* hydrogenated amorphous silicon carbonitride (SiCN:H) with 39% H (modelled as Si36N22C28H54), reaction Si-N + H2 → Si-H + H-N of one molecule with one Si-N bond, at one 1.73 Å bond picked as typical, with the attacked Si bonded to 2 N and 2 C, and the leaving N to 1 H and 2 Si at angles of 121° and 123° to the bond, before the molecule comes: r2SCAN+rVV10 (remark: the glass is a bond-switching model) Bader charge on Si at the site of attack 2.97 e, Bader effective charge of the departing N atom -1.98 e